Computed values

Within r2SCAN meta-GGA, the Sc_{Mg}-Ga_{Mg} complex in MgO (q = 0) is found to have an average Bader charge of 2 Mg atoms 3.5 Å from the defect center of 1.66 e.